Simulation summary

GGA-PBEsol predicts that orthorhombic MgSnH3 [Cmcm] has an atomic volume of 12.0 Å³ per atom.
rSCAN predicts that YAl5N6 [P-3m1] (on the lattice of YGa5N6) has a computed energy gap of 0.94 eV.
PBE+D3 predicts that an isolated sheet of bismuth tellurium chloride (uniaxial ε = +0.8% along the shortest lattice translation) has a computed energy gap of 1.82 eV.
AM05 predicts that orthorhombic SiSn [Fmmm] has an atomic volume of 28.8 Å³ per atom.
GGA-PBEsol predicts that tetragonal B2AsSb [P-4m2] (remark: doubtful) has a density of 5.805 g/cm^3.
MACE-MPA-0 (machine-learned potential) predicts that rhombohedral InBPSb [R3m] (under 1.5 GPa pressure) (remark: without LO-TO splitting) has a highest optical phonon frequency at Γ of 538 cm^-1.
GGA-PBE predicts that trigonal Cs2LiFeF6 [P-3m1] has a lowest zone-center optical phonon frequency (negative if imaginary) of 30.49 cm^-1.
PBE+D3 predicts that cubic lanthanum aluminum oxide [Pm-3m] (uniaxial [001] strain of -1%) has an E_strain of 1.006 meV atom⁻¹ and an axial stress under uniaxial loading (tensile positive) of -3.018 GPa.
vdW-DF-cx gives monoclinic Zr2TiMoSe8 [P2/m] (remark: doubtful: it includes the strain energy of another functional's geometry) a heat of formation of -1.07 eV/atom.
GGA-PBEsol predicts that an isolated sheet of In2TeSe (biaxially strained in plane by +3%) has a computed minimum direct band gap of 1.087 eV.
PET-OMAD-S (machine-learned potential) gives orthorhombic TiTaGe2Si2 [F222] a G_H of 107.4 GPa, an E_VRH of 259.6 GPa, a ν_VRH of 0.208, a longitudinal sound velocity v_l (polycrystalline) of 6.035 km s⁻¹, a transverse sound velocity v_t of the polycrystalline aggregate of 3.664 km s⁻¹ and a Debye temperature Θ_D from the average sound velocity of 490.0 K.
GGA-PBE predicts that CuAu-ordered Ga2PAs [P-4m2] (-0.5% biaxial strain in the (001) plane) (remark: doubtful) has a static dielectric constant of 14.9.
r²SCAN gives BaSnO2 [P4mm] a C33 of 35.00 GPa and a C44 of 38.64 GPa.
CHGNet 0.3.0 (machine-learned potential) gives monoclinic NbWTi2O8 [Cm] ((001)-plane biaxial strain: +1%) an atomic volume of 13.6 Å³ per atom.
GGA-PBE gives orthorhombic Ni3Zn3Pb2 [Pmm2] (lattice parameters set to Ni3Zn3Sn2 values) an electronic density of states near the Fermi level (within about 0.2 eV) of 0.446 states/eV per atom.
GGA-PBE predicts that tetragonal TaTiN2 [P4/mmm] has an atomic volume of 10.1 Å³ per atom.
LDA predicts that trigonal Ta4CN3 [P-3m1] has an electronic density of states near the Fermi level (within about 0.2 eV) of 0.310 states/eV per atom.
PET-OMAD-S (machine-learned potential) predicts that CdZn4SSe4 [R3m] has an atomic volume of 22.8 Å³ per atom.
PET-OMAD-S (machine-learned potential) gives rhombohedral Na2ZrMoO6 [R3] a lowest zone-center optical phonon frequency (negative if imaginary) of 89.31 cm^-1.
MACE-MPA-0+D3(BJ) (machine-learned potential) gives monoclinic Mg2CdZn3O6 [Cm] (uniaxial [001] strain of -0.75%) an E_strain of 0.198 meV atom⁻¹ and an axial stress under uniaxial loading (tensile positive) of -0.662 GPa.
GGA-PBE gives rhombohedral Al2PSb [R3m] (under 1 GPa pressure) (remark: without LO-TO splitting) a highest optical phonon frequency at Γ of 413 cm^-1.
PET-OMAD-S (machine-learned potential) predicts that TaNb3Sb4 [Pmm2] has a heat of formation of -0.18 eV/atom.
revPBE+D3(BJ) gives monoclinic Bi4PO4I [C2/m] (+1.5% (001) biaxial strain, out-of-plane dimension fixed) a computed energy gap of 0.34 eV.
PET-MAD-S 1.6 (machine-learned potential) gives orthorhombic TaNbC2 [Imm2] an atomic volume of 11.6 Å³ per atom.
GGA-PBEsol gives cubic HfV3N4 [Pm-3m] a computed energy gap of 0.00 eV.
GW (G0W0@PBE) gives cubic perovskite RbZnF3 [Pm-3m] (+1.5% biaxial strain in the (111) plane, other dimensions held) a computed energy gap of 6.68 eV.
r²SCAN predicts that tetragonal zinc tin diarsenide [I-42d] (lattice parameters set to ZnSnSb2 values) has a computed energy gap of 0.00 eV. As measured, unstrained ZnSnAs2 (sphalerite) has a band gap of 0.7 eV (298 K, high-temperature form, approximate).
rev-vdW-DF2 predicts that hcp palladium [P63/mmc] (+2% (10-10) biaxial strain, out-of-plane dimension fixed) has an electronic density of states near the Fermi level (within about 0.2 eV) of 2.452 states/eV per atom, an E_strain of 14.22 meV atom⁻¹ and a ⟨σ_∥⟩ (tension positive) of 6.919 GPa.
GGA-PBE gives 3C-SiC [F-43m] an a-axis lattice constant of 4.379 Å, a density of 3.171 g/cm^3, an avg. NN distance r_NN of 1.896 Å and a minimum Si–neighbor distance d_min of 1.896 Å. Experiment gives SiC (F-43m) a = 4.359 Å (3C, 300 K) and a density of 3.17 g/cm³ (zincblende, 300 K).
GGA-PBE predicts that trigonal Al3P2As [P3m1] ((0001)-plane biaxial strain: +2.4%) has an a-axis lattice constant of 4.040 Å, a lattice constant c of 9.554 Å, a density of 2.678 g/cm^3, an avg. NN distance r_NN of 2.412 Å, a minimum first-shell distance around As of 2.478 Å and a d_max from As to its first coordination shell of 2.479 Å.
GGA-PBEsol predicts that A-type lanthanum(III) oxide (under 6 GPa pressure) has an a-axis lattice constant of 3.875 Å, a lattice constant c of 5.846 Å, a density of 7.115 g/cm^3, an avg. NN distance r_NN of 2.391 Å, a minimum first-shell distance around La of 2.328 Å and a d_max from La to its first coordination shell of 2.645 Å. As measured, La2O3 (La2O3 type (D5_2), P-3m1) at ambient pressure has a = 3.93, c = 6.11 Å. As measured, La2O3 (P-3m1) at ambient pressure has a density of 6.51 g/cm³ (approximate).
PBE+U predicts that triclinic Sr2Mn7F18 [P-1] has an atomic volume of 14.4 Å³ per atom.